DFT-r2SCAN gives B20 TcSi a ρ<sub>ph</sub>(300 K) along the best-conducting direction (r2SCAN) of 68.14 μΩ cm, a resistivity anisotropy ρ<sub>max</sub>/ρ<sub>min</sub> (r2SCAN) of 1, a phonon contribution to the electrical resistivity at 77 K (Ziman formula) of 8.63 μΩ cm, a phonon-limited temperature coefficient of resistivity α (r2SCAN, 300 K) of 0.38 % per K, a r2SCAN Drude scattering time τ at 300 K of 7.1 fs and a ħω_p (r²SCAN) of 3.19 eV. DFT-r2SCAN gives L10 PtZn (P4/mmm) a ρ<sub>ph</sub>(300 K) along the best-conducting direction (r2SCAN) of 2.46 μΩ cm, a resistivity anisotropy ρ<sub>max</sub>/ρ<sub>min</sub> (r2SCAN) of 1.49, a phonon contribution to the electrical resistivity at 77 K (Ziman formula) of 0.60 μΩ cm, a phonon-limited temperature coefficient of resistivity α (r2SCAN, 300 K) of 0.35 % per K, a r2SCAN Drude scattering time τ at 300 K of 26.8 fs and a ħω_p (r²SCAN) of 7.61 eV. DFT-r2SCAN predicts that Nb<sub>2</sub>CAs MAX phase (P6<sub>3</sub>/mmc) has a ρ<sub>ph</sub>(300 K) along the best-conducting direction (r2SCAN) of 14.88 μΩ cm. DFT-r2SCAN predicts that NiGaSb (F-43m) has a ρ<sub>ph</sub>(300 K) along the best-conducting direction (r2SCAN) of 11.34 μΩ cm, a resistivity anisotropy ρ<sub>max</sub>/ρ<sub>min</sub> (r2SCAN) of 1, a phonon contribution to the electrical resistivity at 77 K (Ziman formula) of 2.02 μΩ cm, a phonon-limited temperature coefficient of resistivity α (r2SCAN, 300 K) of 0.35 % per K, a r2SCAN Drude scattering time τ at 300 K of 12.5 fs and a ħω_p (r²SCAN) of 5.89 eV. DFT-r2SCAN predicts that RhPdBe2 (Fm-3m) has a ρ<sub>ph</sub>(300 K) along the best-conducting direction (r2SCAN) of 3.70 μΩ cm, a resistivity anisotropy ρ<sub>max</sub>/ρ<sub>min</sub> (r2SCAN) of 1, a ρ<sub>ph</sub>(77 K) from Ziman's formula with r2SCAN of 0.37 μΩ cm, a phonon-limited temperature coefficient of resistivity α (r2SCAN, 300 K) of 0.42 % per K, a r2SCAN Drude scattering time τ at 300 K of 28.3 fs and a ħω_p (r²SCAN) of 6.84 eV. DFT-r2SCAN gives H3 Ni1 Yb1 (Pm-3m) a ρ<sub>ph</sub>(300 K) along the best-conducting direction (r2SCAN) of 5.38 μΩ cm, a resistivity anisotropy ρ<sub>max</sub>/ρ<sub>min</sub> (r2SCAN) of 1, a phonon contribution to the electrical resistivity at 77 K (Ziman formula) of 0.49 μΩ cm, a phonon-limited temperature coefficient of resistivity α (r2SCAN, 300 K) of 0.67 % per K, a r2SCAN Drude scattering time τ at 300 K of 56.6 fs and a ħω_p (r²SCAN) of 4.01 eV. DFT-r2SCAN predicts that Al1 Ir1 Li1 Mg1 (F-43m) has a ρ<sub>ph</sub>(300 K) along the best-conducting direction (r2SCAN) of 9.34 μΩ cm, a resistivity anisotropy ρ<sub>max</sub>/ρ<sub>min</sub> (r2SCAN) of 1, a ρ<sub>ph</sub>(77 K) from Ziman's formula with r2SCAN of 1.59 μΩ cm, a phonon-limited temperature coefficient of resistivity α (r2SCAN, 300 K) of 0.37 % per K, a r2SCAN Drude scattering time τ at 300 K of 11.5 fs and a ħω_p (r²SCAN) of 6.76 eV. DFT-r2SCAN predicts that Hg1 In2 Lu1 (P4/mmm) has a ρ<sub>ph</sub>(300 K) along the best-conducting direction (r2SCAN) of 12.23 μΩ cm, a resistivity anisotropy ρ<sub>max</sub>/ρ<sub>min</sub> (r2SCAN) of 1.01, a ρ<sub>ph</sub>(77 K) from Ziman's formula with r2SCAN of 2.67 μΩ cm, a phonon-limited temperature coefficient of resistivity α (r2SCAN, 300 K) of 0.342 % per K, a r2SCAN Drude scattering time τ at 300 K of 11.3 fs and a ħω_p (r²SCAN) of 5.95 eV. DFT-r2SCAN gives Au1 Hf1 Zr1 (I4mm) a ρ<sub>ph</sub>(300 K) along the best-conducting direction (r2SCAN) of 25.95 μΩ cm, a resistivity anisotropy ρ<sub>max</sub>/ρ<sub>min</sub> (r2SCAN) of 1.19, a ρ<sub>ph</sub>(77 K) from Ziman's formula with r2SCAN of 5.86 μΩ cm, a phonon-limited temperature coefficient of resistivity α (r2SCAN, 300 K) of 0.34 % per K, a r2SCAN Drude scattering time τ at 300 K of 13.5 fs and a ħω_p (r²SCAN) of 3.64 eV. DFT-r2SCAN gives La1 Pt5 (P6/mmm) a ρ<sub>ph</sub>(300 K) along the best-conducting direction (r2SCAN) of 14.43 μΩ cm, a resistivity anisotropy ρ<sub>max</sub>/ρ<sub>min</sub> (r2SCAN) of 2.14, a ρ<sub>ph</sub>(77 K) from Ziman's formula with r2SCAN of 4.65 μΩ cm, a phonon-limited temperature coefficient of resistivity α (r2SCAN, 300 K) of 0.34 % per K, a Drude transport lifetime τ<sub>tr</sub> at T = 300 K of 8.8 fs and a ħω_p (r²SCAN) of 4.99 eV. DFT-r2SCAN predicts that Al2 Ti1 Zn1 (P4/mmm) has a ρ<sub>ph</sub>(300 K) along the best-conducting direction (r2SCAN) of 5.95 μΩ cm, a resistivity anisotropy ρ<sub>max</sub>/ρ<sub>min</sub> (r2SCAN) of 1.2, a ρ<sub>ph</sub>(77 K) from Ziman's formula with r2SCAN of 0.52 μΩ cm, a phonon-limited temperature coefficient of resistivity α (r2SCAN, 300 K) of 0.41 % per K, a r2SCAN Drude scattering time τ at 300 K of 27.5 fs and a ħω_p (r²SCAN) of 5.15 eV. DFT-r2SCAN predicts that Lu1 Rh2 Sc1 (Fm-3m) has a ρ<sub>ph</sub>(300 K) along the best-conducting direction (r2SCAN) of 3.54 μΩ cm, a resistivity anisotropy ρ<sub>max</sub>/ρ<sub>min</sub> (r2SCAN) of 1, a ρ<sub>ph</sub>(77 K) from Ziman's formula with r2SCAN of 0.61 μΩ cm, a phonon-limited temperature coefficient of resistivity α (r2SCAN, 300 K) of 0.36 % per K, a Drude transport lifetime τ<sub>tr</sub> at T = 300 K of 58.6 fs and a ħω_p (r²SCAN) of 4.85 eV. DFT-r2SCAN gives Ga3 Pt1 Sr1 (Cmcm) a ρ<sub>ph</sub>(300 K) along the best-conducting direction (r2SCAN) of 20.96 μΩ cm, a resistivity anisotropy ρ<sub>max</sub>/ρ<sub>min</sub> (r2SCAN) of 1.37, a ρ<sub>ph</sub>(77 K) from Ziman's formula with r2SCAN of 4.37 μΩ cm, a phonon-limited temperature coefficient of resistivity α (r2SCAN, 300 K) of 0.352 % per K, a r2SCAN Drude scattering time τ at 300 K of 12.1 fs and a ħω_p (r²SCAN) of 4.13 eV. DFT-r2SCAN gives B2 S1 Zr2 (P6<sub>3</sub>/mmc) a ρ<sub>ph</sub>(300 K) along the best-conducting direction (r2SCAN) of 8.89 μΩ cm, a resistivity anisotropy ρ<sub>max</sub>/ρ<sub>min</sub> (r2SCAN) of 2.53, a ρ<sub>ph</sub>(77 K) from Ziman's formula with r2SCAN of 0.75 μΩ cm, a phonon-limited temperature coefficient of resistivity α (r2SCAN, 300 K) of 0.46 % per K, a r2SCAN Drude scattering time τ at 300 K of 40.1 fs and a ħω_p (r²SCAN) of 3.31 eV. DFT-r2SCAN gives Al3 Cu1 Mg3 Si2 (P-62m) a ρ<sub>ph</sub>(300 K) along the best-conducting direction (r2SCAN) of 18.13 μΩ cm, a resistivity anisotropy ρ<sub>max</sub>/ρ<sub>min</sub> (r2SCAN) of 1.15, a ρ<sub>ph</sub>(77 K) from Ziman's formula with r2SCAN of 2.00 μΩ cm, a temperature coefficient of the phonon-limited resistivity at 300 K of 0.40 % per K, a r2SCAN Drude scattering time τ at 300 K of 12.4 fs and a ħω_p (r²SCAN) of 4.46 eV. DFT-r2SCAN gives CsCu2S2 (I4/mmm) a ρ<sub>ph</sub>(300 K) along the best-conducting direction (r2SCAN) of 36.69 μΩ cm, a resistivity anisotropy ρ<sub>max</sub>/ρ<sub>min</sub> (r2SCAN) of 6.35, a ρ<sub>ph</sub>(77 K) from Ziman's formula with r2SCAN of 7.91 μΩ cm, a phonon-limited temperature coefficient of resistivity α (r2SCAN, 300 K) of 0.367 % per K, a Drude transport lifetime τ<sub>tr</sub> at T = 300 K of 16.8 fs and a ħω_p (r²SCAN) of 2.39 eV. DFT-r2SCAN gives S1 Th1 (Fm-3m) a ρ<sub>ph</sub>(300 K) along the best-conducting direction (r2SCAN) of 11.41 μΩ cm, a resistivity anisotropy ρ<sub>max</sub>/ρ<sub>min</sub> (r2SCAN) of 1, a ρ<sub>ph</sub>(77 K) from Ziman's formula with r2SCAN of 2.26 μΩ cm, a phonon-limited temperature coefficient of resistivity α (r2SCAN, 300 K) of 0.35 % per K, a Drude transport lifetime τ<sub>tr</sub> at T = 300 K of 12.6 fs and a ħω_p (r²SCAN) of 5.83 eV. DFT-r2SCAN gives Mg3BeAl3Si2 (P-62m) a ρ<sub>ph</sub>(300 K) along the best-conducting direction (r2SCAN) of 17.16 μΩ cm, a resistivity anisotropy ρ<sub>max</sub>/ρ<sub>min</sub> (r2SCAN) of 1.04, a ρ<sub>ph</sub>(77 K) from Ziman's formula with r2SCAN of 1.63 μΩ cm, a temperature coefficient of the phonon-limited resistivity at 300 K of 0.41 % per K, a r2SCAN Drude scattering time τ at 300 K of 15.3 fs and a ħω_p (r²SCAN) of 4.26 eV. DFT-r2SCAN gives NiAl2 (Fm-3m) a ρ<sub>ph</sub>(300 K) along the best-conducting direction (r2SCAN) of 5.48 μΩ cm, a resistivity anisotropy ρ<sub>max</sub>/ρ<sub>min</sub> (r2SCAN) of 1, a ρ<sub>ph</sub>(77 K) from Ziman's formula with r2SCAN of 0.56 μΩ cm, a phonon-limited temperature coefficient of resistivity α (r2SCAN, 300 K) of 0.394 % per K, a r2SCAN Drude scattering time τ at 300 K of 13.6 fs and a ħω_p (r²SCAN) of 8.09 eV. DFT-r2SCAN gives WC-type TaAs a ρ<sub>ph</sub>(300 K) along the best-conducting direction (r2SCAN) of 13.54 μΩ cm, a resistivity anisotropy ρ<sub>max</sub>/ρ<sub>min</sub> (r2SCAN) of 2.68, a ρ<sub>ph</sub>(77 K) from Ziman's formula with r2SCAN of 3.30 μΩ cm, a phonon-limited temperature coefficient of resistivity α (r2SCAN, 300 K) of 0.37 % per K, a r2SCAN Drude scattering time τ at 300 K of 57.6 fs and a ħω_p (r²SCAN) of 1.91 eV. DFT-r2SCAN predicts that rock-salt ScAs (Fm-3m) has a ρ<sub>ph</sub>(300 K) along the best-conducting direction (r2SCAN) of 18.04 μΩ cm, a resistivity anisotropy ρ<sub>max</sub>/ρ<sub>min</sub> (r2SCAN) of 1, a phonon contribution to the electrical resistivity at 77 K (Ziman formula) of 1.77 μΩ cm, a phonon-limited temperature coefficient of resistivity α (r2SCAN, 300 K) of 0.39 % per K, a r2SCAN Drude scattering time τ at 300 K of 40.3 fs and a ħω_p (r²SCAN) of 2.60 eV. DFT-r2SCAN gives Be2 H3 Ni6 (P4/mmm) a ρ<sub>ph</sub>(300 K) along the best-conducting direction (r2SCAN) of 6.88 μΩ cm, a resistivity anisotropy ρ<sub>max</sub>/ρ<sub>min</sub> (r2SCAN) of 1.43, a phonon contribution to the electrical resistivity at 77 K (Ziman formula) of 0.66 μΩ cm, a phonon-limited temperature coefficient of resistivity α (r2SCAN, 300 K) of 0.501 % per K, a r2SCAN Drude scattering time τ at 300 K of 26.9 fs and a ħω_p (r²SCAN) of 4.87 eV. DFT-r2SCAN gives I1 La2 Ni2 (Ama2) a ρ<sub>ph</sub>(300 K) along the best-conducting direction (r2SCAN) of 98.28 μΩ cm, a resistivity anisotropy ρ<sub>max</sub>/ρ<sub>min</sub> (r2SCAN) of 11.02, a ρ<sub>ph</sub>(77 K) from Ziman's formula with r2SCAN of 31.16 μΩ cm, a phonon-limited temperature coefficient of resistivity α (r2SCAN, 300 K) of 0.347 % per K, a r2SCAN Drude scattering time τ at 300 K of 9.9 fs and a ħω_p (r²SCAN) of 1.79 eV. DFT-r2SCAN predicts that B2 C1 La1 Ni2 (I4/mmm) has a ρ<sub>ph</sub>(300 K) along the best-conducting direction (r2SCAN) of 14.62 μΩ cm, a resistivity anisotropy ρ<sub>max</sub>/ρ<sub>min</sub> (r2SCAN) of 1.68, a ρ<sub>ph</sub>(77 K) from Ziman's formula with r2SCAN of 2.05 μΩ cm, a phonon-limited temperature coefficient of resistivity α (r2SCAN, 300 K) of 0.41 % per K, a r2SCAN Drude scattering time τ at 300 K of 13.8 fs and a ħω_p (r²SCAN) of 4.59 eV. DFT-r2SCAN predicts that Cu1 Sb1 Sr1 (P-6m2) has a ρ<sub>ph</sub>(300 K) along the best-conducting direction (r2SCAN) of 53.68 μΩ cm, a resistivity anisotropy ρ<sub>max</sub>/ρ<sub>min</sub> (r2SCAN) of 1.73, a ρ<sub>ph</sub>(77 K) from Ziman's formula with r2SCAN of 12.48 μΩ cm, a phonon-limited temperature coefficient of resistivity α (r2SCAN, 300 K) of 0.35 % per K, a r2SCAN Drude scattering time τ at 300 K of 23.5 fs and a ħω_p (r²SCAN) of 1.83 eV. DFT-r2SCAN gives H1 Si1 Th1 (Cmcm) a ρ<sub>ph</sub>(300 K) along the best-conducting direction (r2SCAN) of 11.96 μΩ cm, a resistivity anisotropy ρ<sub>max</sub>/ρ<sub>min</sub> (r2SCAN) of 2.43, a ρ<sub>ph</sub>(77 K) from Ziman's formula with r2SCAN of 2.79 μΩ cm, a phonon-limited temperature coefficient of resistivity α (r2SCAN, 300 K) of 0.40 % per K, a Drude transport lifetime τ<sub>tr</sub> at T = 300 K of 9.8 fs and a ħω_p (r²SCAN) of 5.04 eV. DFT-r2SCAN gives Ca2RhH6 (Fm-3m) a ρ<sub>ph</sub>(300 K) along the best-conducting direction (r2SCAN) of 16.23 μΩ cm, a resistivity anisotropy ρ<sub>max</sub>/ρ<sub>min</sub> (r2SCAN) of 1, a ρ<sub>ph</sub>(77 K) from Ziman's formula with r2SCAN of 1.39 μΩ cm, a temperature coefficient of the phonon-limited resistivity at 300 K of 0.555 % per K, a r2SCAN Drude scattering time τ at 300 K of 34.1 fs and a ħω_p (r²SCAN) of 2.97 eV. DFT-r2SCAN gives H4 Pt1 Sr2 (I4/mmm) a ρ<sub>ph</sub>(300 K) along the best-conducting direction (r2SCAN) of 30.83 μΩ cm, a resistivity anisotropy ρ<sub>max</sub>/ρ<sub>min</sub> (r2SCAN) of 1.89, a ρ<sub>ph</sub>(77 K) from Ziman's formula with r2SCAN of 4.62 μΩ cm, a phonon-limited temperature coefficient of resistivity α (r2SCAN, 300 K) of 0.471 % per K, a r2SCAN Drude scattering time τ at 300 K of 24.1 fs and a ħω_p (r²SCAN) of 2.36 eV. DFT-r2SCAN gives Li1 Pt2 Zn1 (Fm-3m) a ρ<sub>ph</sub>(300 K) along the best-conducting direction (r2SCAN) of 4.23 μΩ cm, a resistivity anisotropy ρ<sub>max</sub>/ρ<sub>min</sub> (r2SCAN) of 1, a ρ<sub>ph</sub>(77 K) from Ziman's formula with r2SCAN of 0.82 μΩ cm, a phonon-limited temperature coefficient of resistivity α (r2SCAN, 300 K) of 0.36 % per K, a r2SCAN Drude scattering time τ at 300 K of 24.1 fs and a ħω_p (r²SCAN) of 6.94 eV. DFT-r2SCAN gives La1 N2 Zr1 (R-3m) a ρ<sub>ph</sub>(300 K) along the best-conducting direction (r2SCAN) of 20.12 μΩ cm, a resistivity anisotropy ρ<sub>max</sub>/ρ<sub>min</sub> (r2SCAN) of 1.14, a ρ<sub>ph</sub>(77 K) from Ziman's formula with r2SCAN of 2.02 μΩ cm, a temperature coefficient of the phonon-limited resistivity at 300 K of 0.43 % per K, a r2SCAN Drude scattering time τ at 300 K of 8.0 fs and a ħω_p (r²SCAN) of 5.40 eV. DFT-r2SCAN gives Cd1 Si1 Y1 (I4/mmm) a ρ<sub>ph</sub>(300 K) along the best-conducting direction (r2SCAN) of 13.32 μΩ cm, a resistivity anisotropy ρ<sub>max</sub>/ρ<sub>min</sub> (r2SCAN) of 2.93, a ρ<sub>ph</sub>(77 K) from Ziman's formula with r2SCAN of 2.15 μΩ cm, a phonon-limited temperature coefficient of resistivity α (r2SCAN, 300 K) of 0.378 % per K, a Drude transport lifetime τ<sub>tr</sub> at T = 300 K of 20.5 fs and a ħω_p (r²SCAN) of 3.74 eV. DFT-r2SCAN predicts that SrLaPt2Sb2 (P-6m2) has a ρ<sub>ph</sub>(300 K) along the best-conducting direction (r2SCAN) of 26.42 μΩ cm, a resistivity anisotropy ρ<sub>max</sub>/ρ<sub>min</sub> (r2SCAN) of 6.6, a ρ<sub>ph</sub>(77 K) from Ziman's formula with r2SCAN of 7.99 μΩ cm, a phonon-limited temperature coefficient of resistivity α (r2SCAN, 300 K) of 0.342 % per K, a r2SCAN Drude scattering time τ at 300 K of 10.0 fs and a ħω_p (r²SCAN) of 3.65 eV.